{"formula": "ZnIn3Al6", "sg": "P1", "xc": "DFT-PBEsol", "E_f [eV atom⁻¹]": 0.1}
{"formula": "ordered Ta0.5Nb0.5P", "sg": "Pc", "xc": "DFT-PBE", "remark": "doubtful: it includes the strain energy of another functional's geometry", "E_f [eV atom⁻¹]": -1.0}
{"formula": "Ta2NbSnTe4Se4", "case": "sheet", "xc": "DFT-PBEsol", "remark": "doubtful: it includes the strain energy of another functional's geometry", "E_f [eV atom⁻¹]": -0.4}
{"formula": "Pt4Ni2CuAgAl8", "sg": "Imm2", "xc": "DFT-r2SCAN", "E_f [eV atom⁻¹]": -0.7}
{"formula": "Na6ZnSe4", "sg": "P63mc", "xc": "r²SCAN+D3(BJ)", "remark": "doubtful: it includes the strain energy of another functional's geometry", "E_f [eV atom⁻¹]": -1.2}
{"formula": "Mg5CdPb6O12", "sg": "I4mm", "xc": "rVV10", "E_f [eV atom⁻¹]": -1.7}
{"formula": "BaPbSO5", "sg": "Cm", "xc": "DFT-r2SCAN", "E_f [eV atom⁻¹]": -2.1}
{"formula": "Hg2Zn2Se2TeS", "sg": "R3m", "xc": "PBEsol+D3(BJ)", "E_f [eV atom⁻¹]": -0.3}
{"formula": "Ba3TiMoO8", "sg": "R3m", "xc": "revPBE", "remark": "doubtful: it includes the strain energy of another functional's geometry", "E_f [eV atom⁻¹]": -2.7}
{"formula": "TiRu2IrO8", "sg": "P2/m", "xc": "RPBE", "remark": "doubtful: it includes the strain energy of another functional's geometry", "E_f [eV atom⁻¹]": -1.3}
{"formula": "anti-Ruddlesden-Popper Sr4Sb2O", "sg": "I4/mmm", "xc": "MACE-MPA-0 (machine-learned potential)", "E_f [eV atom⁻¹]": -1.6}
{"formula": "Ge5Si2C", "sg": "P3m1", "xc": "DFT-PBEsol", "E_f [eV atom⁻¹]": 0.3}
{"formula": "VPtSSe3", "sg": "Pm", "xc": "PBE+D3(BJ)", "E_f [eV atom⁻¹]": -0.5}
{"formula": "K4Ta3NbS12", "sg": "R3m", "xc": "MS2", "E_f [eV atom⁻¹]": -1.0}
{"formula": "HfTi3N4", "sg": "Pm-3m", "xc": "PET-OMAD-S (machine-learned potential)", "E_f [eV atom⁻¹]": -1.9}
{"formula": "CoAuPb4", "sg": "I422", "xc": "SevenNet-l3i5 (machine-learned potential)", "E_f [eV atom⁻¹]": 0.1}
{"formula": "WMo2S4Se2", "sg": "Cm", "xc": "PBE+D3(BJ)", "E_f [eV atom⁻¹]": -0.9}
{"formula": "ScAlSb2", "sg": "R3m", "xc": "DFT (LDA)", "remark": "doubtful: it includes the strain energy of another functional's geometry", "E_f [eV atom⁻¹]": -0.2}
{"formula": "Cd3S2Se", "sg": "C2/m", "xc": "LAK", "remark": "doubtful: it includes the strain energy of another functional's geometry", "E_f [eV atom⁻¹]": -0.7}
{"formula": "HfTi2ZrS8", "sg": "P2/m", "xc": "DFT (LDA)", "E_f [eV atom⁻¹]": -1.7}
{"formula": "GeSi5", "sg": "P2/m", "xc": "DFT-PBEsol", "E_f [eV atom⁻¹]": 0.0}
{"formula": "ScGaN2", "sg": "R-3m", "xc": "DFT (LDA)", "remark": "doubtful: it includes the strain energy of another functional's geometry", "E_f [eV atom⁻¹]": -1.3}
{"formula": "CdZn5O6", "sg": "R3", "xc": "DFT-PBEsol", "E_f [eV atom⁻¹]": -1.4}
{"formula": "Ga7AsSb6", "sg": "R3m", "xc": "r²SCAN+rVV10", "remark": "doubtful: it includes the strain energy of another functional's geometry", "E_f [eV atom⁻¹]": -0.2}
{"formula": "Al7BSb4As4", "sg": "Pm", "xc": "MACE-MPA-0 (machine-learned potential)", "E_f [eV atom⁻¹]": -0.1}
{"formula": "B20 PtAl", "xc": "PW91", "remark": "doubtful: it includes the strain energy of another functional's geometry", "E_f [eV atom⁻¹]": -1.0, "expt.": "formation enthalpy -47.95 kcal/mol (298 K)"}
{"formula": "Ba2TiSnO6", "sg": "Fm-3m", "xc": "DFT-PBEsol", "E_f [eV atom⁻¹]": -2.8}
{"formula": "ordered MoSe0.5S1.5", "case": "2D form", "xc": "DFT-PBE", "remark": "doubtful: it includes the strain energy of another functional's geometry", "E_f [eV atom⁻¹]": -0.8}
{"formula": "Na4TaNb3O12", "sg": "Im-3m", "xc": "SevenNet-0 (machine-learned potential)", "E_f [eV atom⁻¹]": -2.5}
{"formula": "HfZrO4", "sg": "P21", "xc": "DFT-PBEsol", "E_f [eV atom⁻¹]": -3.5}
{"formula": "BeIBr", "sg": "Ima2", "xc": "PBE+D3(BJ)", "E_f [eV atom⁻¹]": -1.0}
{"formula": "Cd3Al2SnO8", "sg": "Cm", "xc": "revTPSS", "remark": "doubtful: it includes the strain energy of another functional's geometry", "E_f [eV atom⁻¹]": -1.8}